DFT results

* I-42d AgGaTe2(103) on I-42d AgAlTe2(103), fit 3: r2SCAN+rVV10 with HSE06 band edges (remark: not checked against measurements) valence band lineup (film measured from the substrate) 0.32 eV, conduction band lineup (film measured from the substrate) -0.59 eV
* P63/mmc RhTe(10-10) on Fm-3m CoSi2(111): r2SCAN+rVV10 work of separation 1.82 J/m², shortest nearest-neighbor distance across the interface 2.29 Å, contact potential across the interface -0.42 eV
* W₂C (010)/InP (110): r2SCAN+rVV10 shortest nearest-neighbor distance across the interface 1.92 Å, interface dipole barrier 0.01 eV
* CaGe2 on InP(110): r2SCAN with HSE06 band edges (remark: this method failed a lab check: a barrier's change between two contacts on one III–V crystal; this method failed a lab check: a barrier's change between two nitrides or other such compounds on Si or Ge) Schottky barrier Φn 0.03 eV, Schottky barrier Φp 1.31 eV
* β-Ga₂O₃ (001) covered by Ru: r2SCAN with HSE06 band edges (remark: this method failed its lab check) Schottky barrier Φn 0.86 eV, Schottky barrier Φp 3.33 eV
* F-43m AlP(110) on F-43m ZnS(110): r2SCAN+rVV10 work of separation 1.89 J/m², distance between the closest film and substrate atoms 2.31 Å, interface dipole potential step 0.12 eV
* Ba₃SnO (100)/tetragonal BaTiO₃ (110): r2SCAN+rVV10 (remark: this method failed a lab check: work of separation) work of separation 1.34 J/m²
* Ru3Be on amorphous ZrO2: DFT (r2SCAN) (remark: a learned potential made the glass) work function of the metal surface exposed by separating the interface 4.445 eV, work of separation W_sep without relaxation 2.422 J/m²
* Hf (0001)/ZnGa₂Se₄ (100): r2SCAN+rVV10 (remark: this method failed a lab check: work of separation) work of separation 2.14 J/m²
* YRh₂ (100)/LiC (011): r2SCAN+rVV10 shortest nearest-neighbor distance across the interface 1.93 Å, interface dipole barrier 1.69 eV
* PtGe₂ (101)/InAs (110): r2SCAN+rVV10 (remark: this method failed a lab check: work of separation) work of separation 1.30 J/m²
* 6H-SiC (0001̄) covered by MgLa: DFT (r2SCAN) specific interfacial energy 1.08 J/m²
* CuAlS₂ (103)/CuInS₂ (103): r2SCAN+rVV10 work of separation 1.83 J/m², distance between the closest film and substrate atoms 2.27 Å, interface dipole potential step -0.05 eV
* GaP (110) covered by Nb₃Rh: DFT (r2SCAN) specific interfacial energy 0.52 J/m²
* cubic C (111)/CuCrO₂ (11̄02): r2SCAN+rVV10 shortest nearest-neighbor distance across the interface 1.45 Å
* Fm-3m Rh(100) on Pnma SrZrO3(010): r2SCAN+rVV10 with HSE06 band edges (remark: this method failed a lab check: a barrier's change between two metals on one substrate) Schottky barrier Φn 2.37 eV, Schottky barrier Φp 2.93 eV
* Pm-3m YPd3(110) on P213 ZrOS(110): r2SCAN+rVV10 shortest nearest-neighbor distance across the interface 2.35 Å, interface dipole barrier -0.08 eV
* Pb(111) on Si3N4(10−10) (β-silicon nitride structure): r2SCAN+rVV10 interfacial separation 2.36 Å
* Fe₂O₃ (0001)/Cr₂O₃ (0001): r2SCAN+rVV10 work of separation 3.59 J/m², shortest nearest-neighbor distance across the interface 2.04 Å, interface dipole barrier -0.91 eV
* Sb on InAs(110): r2SCAN with HSE06 band edges (remark: this method failed a lab check: a barrier's change between two contacts on one III–V crystal; this method failed a lab check: a barrier's change between two nitrides or other such compounds on Si or Ge) Schottky barrier Φn -0.54 eV, Schottky barrier Φp 0.79 eV
* TaSi₂ (0001)/LaOS (111): r2SCAN+rVV10 shortest nearest-neighbor distance across the interface 1.89 Å, interface dipole barrier 1.41 eV
* Si (100) covered by LuSi, with Sb segregation: DFT (r2SCAN) specific interfacial energy 1.13 J/m²
* GaAs (110) covered by BaGe: r2SCAN with HSE06 band edges (remark: this method failed its lab check) Schottky barrier Φn 0.64 eV, Schottky barrier Φp 0.58 eV
* 3C-SiC (100) covered by ScP: r2SCAN with HSE06 band edges (remark: this method failed its lab check) Schottky barrier Φn 0.55 eV, Schottky barrier Φp 1.67 eV